Simulation summary

Within r²SCAN ΔSCF on r²SCAN+rVV10 geometries, an O atom (in C4H13HfN2O; bonded to H and Hf; accepting 2 H bonds from O) of the adsorbed product of the step O-Hf(NMe2)3* + H2O → O-Hf(NMe2)2(OH)* + HNMe2 (earlier: Hf(NMe2)4 binds at O-H and loses NMe2 as HNMe2) on am-HfO2 with a surface OH concentration of 6.7 per nm² (surface coverage 0.84 nm⁻²) (remark: its lab check passed, but had no case like this; one small patch, and a learned potential made the glass; the product may have lower forms) is found to have an O 1s BE (vs. E_vac of the adsorbate-free surface, one-point calibration to experiment) of 536.04 eV, a binding energy offset of the oxygen 1s photoemission peak from the substrate's own peak of 1.69 eV, an initial-state term of ΔE_B(O 1s) relative to the substrate line of 0.51 eV and an O 1s XPS shift due to final-state effects, measured from the substrate's own peak of 1.18 eV.

An O atom (in C2H3O2; bonded to C; accepting 2 H bonds from O) of reacted acetic acid (split into C2H3O2 (on Zn) and H (on O)) on hydroxylated wurtzite ZnO(10-10) bearing terminal OH, bridging OH and H2O at 3.0, 3.0 and 3.0 per nm² respectively (surface coverage 0.75 nm⁻²) was studied in PBEsol ΔSCF on r²SCAN+rVV10 geometries (remark: other products may be lower), where its O 1s BE (vs. E_vac of the adsorbate-free surface, one-point calibration to experiment) equals 536.45 eV and its binding energy offset of the oxygen 1s photoemission peak from the substrate's own peak equals 1.40 eV.

Within r²SCAN ΔSCF on r²SCAN+rVV10 geometries, an O atom (in C6H13O3V; bonded to V) of the adsorbed product of the step O-VO(OiPr)2* + H → O-VO(OiPr)(OCMe2)* + H2 (earlier: VO(OiPr)3 binds at O-H and loses OiPr as iPrOH) on hydroxylated α-cristobalite SiO2(101) (single silanols, 4.9 OH/nm²) (surface coverage 0.61 nm⁻²) (remark: its lab check passed, but had no case like this; the product may have lower forms) is found to have an O 1s BE (vs. E_vac of the adsorbate-free surface, one-point calibration to experiment) of 535.70 eV, a binding energy offset of the oxygen 1s photoemission peak from the substrate's own peak of -2.27 eV, an initial-state term of ΔE_B(O 1s) relative to the substrate line of -0.90 eV and an O 1s XPS shift due to final-state effects, measured from the substrate's own peak of -1.37 eV.

Within HSE06 ΔSCF on r²SCAN+rVV10 geometries, a surface O atom (bonded to H and 2 Ga; 0.1 Å below the adsorbate-free surface's top heavy atom) beside reacted H2S (split into SH (on Ga) and H (on O)) on bare (010)-oriented β-Ga2O3 surface (surface coverage 0.73 nm⁻²) (remark: its lab check passed, but had no case like this; the surface is metastable, as it has a lower form; other products may be lower) is found to have an O 1s BE (vs. E_vac of the adsorbate-free surface, one-point calibration to experiment) of 538.50 eV and a binding energy offset of the oxygen 1s photoemission peak from the substrate's own peak of 2.21 eV.